Simulation summary

At the r²SCAN level, K2CrH5 in P4/mmm (remark: not the ground state) shows a highest zone-centre vibration of the computed cell of 1544 cm⁻¹ and a largest spin moment on one atom of 2.331 μB.
At the HSE level, CsAgZnSe2 in #119 shows a highest zone-centre vibration of the computed cell of 175.7 cm⁻¹.
At the r²SCAN level, ZnHg3SSe2Te in #25 shows a highest zone-centre vibration of the computed cell of 246.0 cm⁻¹ and an energy of mixing from Hg4SSe2Te and Zn4SSe2Te in the Pmm2 structure of 6.936 meV/atom.
According to GGA-PBEsol, Mg2Zn3S3Se2 in #8 has a highest zone-centre vibration of the computed cell of 356.9 cm⁻¹ and an energy of mixing from Zn5S3Se2 and Mg5S3Se2 in the Cm structure of 24.35 meV/atom.
At the r²SCAN level, BaSiCl5F in #107 shows a highest zone-centre vibration of the computed cell of 663.7 cm⁻¹.
According to vdW-DF-cx, TlInZnSiTe4 in #23 (remark: doubtful: differences from other cells or methods may come from unequal k-meshes, smearings or other settings) has a highest zone-centre vibration of the computed cell of 333.4 cm⁻¹.
According to PET-MAD-S 1.6+D3(BJ) (machine-learned potential), Te4As3PCl4 in #156 has a highest zone-centre vibration of the computed cell of 289.0 cm⁻¹ and an energy of mixing from TeAsCl and TePCl in the P3m1 structure of -6.159 meV/atom.
According to r²SCAN+D3(BJ)-ATM, Sr2HfZrO6 in #8 has a highest zone-centre vibration of the computed cell of 663.0 cm⁻¹ and an energy of mixing from SrZrO3 and SrHfO3 in the C2/m structure of 0.198 meV/atom.
At the rigid-ion Morse (force field) level, Sc2SnGeO7 in Cm (remark: doubtful: it relaxed to a cell whose proportions differ from the given one's by over 8%) shows a highest zone-centre vibration of the computed cell of 969.9 cm⁻¹ and an energy of mixing from Sc2Ge2O7 and Sc2Sn2O7 in the C2/m structure of -15.78 meV/atom.
According to PET-OMat-S (machine-learned potential), Nb3Ag2 in Fmmm has a highest zone-centre vibration of the computed cell of 237.3 cm⁻¹.
According to rVV10, Hg4BrCl5I2 in Fmm2 has a highest zone-centre vibration of the computed cell of 236.4 cm⁻¹.
According to GGA-PBEsol, CaAuP in #63 has a highest zone-centre vibration of the computed cell of 331.1 cm⁻¹.
According to GFN1-xTB (tight binding), In3GaNP2As in #6 has a highest zone-centre vibration of the computed cell of 407.3 cm⁻¹.
At the LDA level, Al2Te5 in #87 shows a highest zone-centre vibration of the computed cell of 340.2 cm⁻¹.
At the r²SCAN+D3(BJ) level, ZnBr2 in #137 shows a highest zone-centre vibration of the computed cell of 253.8 cm⁻¹.
According to HSE, RbKPdBrCl3 in Pm has a highest zone-centre vibration of the computed cell of 324.1 cm⁻¹ and an energy of mixing from RbKPdBr4 and RbKPdCl4 in the Pmmm structure of 1.135 meV/atom.
At the GGA-PBEsol level, KNaCdTe2 in I-4m2 shows a highest zone-centre vibration of the computed cell of 217.8 cm⁻¹.
According to PET-MAD-S 1.6 (machine-learned potential), Sc3In2Sn in P4/mmm has a highest zone-centre vibration of the computed cell of 232.2 cm⁻¹.
According to SevenNet-l3i5 (machine-learned potential), TaNi2 in Fd-3m has a highest zone-centre vibration of the computed cell of 391.4 cm⁻¹.
According to r²SCAN, CsRbN3I in #90 has a highest zone-centre vibration of the computed cell of 2100 cm⁻¹ and an energy of mixing from Rb2N3I and Cs2N3I in the P4/mbm structure of 6.673 meV/atom.
According to PET-MAD-S 1.6 (machine-learned potential), Li2ThGeSeS3 in #6 has a highest zone-centre vibration of the computed cell of 313.7 cm⁻¹.
According to r²SCAN, KCN in #59 has a highest zone-centre vibration of the computed cell of 2144 cm⁻¹.
At the r²SCAN level, AlVCl6 in #148 shows a highest zone-centre vibration of the computed cell of 338.9 cm⁻¹, a largest spin moment on one atom of 1.842 μB and an energy of mixing from VCl3 and AlCl3 in the R-3c structure of 1.815 meV/atom.
According to HSE, Rb2YScSeS3 in Pm has a highest zone-centre vibration of the computed cell of 293.2 cm⁻¹ and an energy of mixing from Rb2YScSe4 and Rb2YScS4 in the P2/m structure of 1.805 meV/atom.